orthorhombic GaTi3 (space group #63) (on the lattice of Ti3Si) was studied in PBEsol, where its electron-phonon coupling constant λ equals 0.249 and its electrons' mean free path at 300 K equals 4.993 nm.